DFT results

perovskite LaNiO3 (space group R-3c), hafnium dopant on a nickel site (HfNi), 25% Hf by LDA -> density of states N(E) averaged over approximately EF ± 0.4 eV 0.338 states/eV per atom, spin polarization around the Fermi energy 7.94 %, total spin magnetic moment of the cell 1.39 Bohr magnetons, max. atomic spin moment ms 0.518 Bohr magnetons
Ge5SiSn4 (space group Cm) by optB88-vdW -> density of states N(E) averaged over approximately EF ± 0.4 eV 0.080 states/eV per atom